{"compound": "AlMe2Cl adsorbed on bare Ru(10-10)", "system": "coverage 1.09 per nm², reacted: split into AlCH3 (on Ru), CH3 (on Ru) and Cl (on Ru), 1 Al-C and 1 Al-Cl bonds opened", "method": "rev-vdW-DF2", "remark": "the same calculation in r2SCAN+rVV10 missed its lab check; counts from the monomer, though the vapour can be largely dimers; other products may be lower", "reactive adsorption energy E_ads vs. gas-phase adsorbate (more negative = stronger binding) [eV]": -3.46}
{"compound": "a free-standing (001) film of 6 cation layers cut from monoclinic (P21/c) Hf0.5Zr0.5O2", "system": "Hf and Zr in alternate planes, with 1 HCl taken up on each face per 27 Å² cell", "method": "r2SCAN+rVV10", "remark": "not checked against measurements", "tensile surface stress along the 5.11 Å in-plane lattice vector (compression negative) [N/m]": 0.95, "tension-positive surface stress at right angles to the cell's 5.11 Å side [N/m]": -1.57, "shear surface stress abs(f12) (axis 1 along the 5.11 Å lattice vector) [N/m]": 1.87}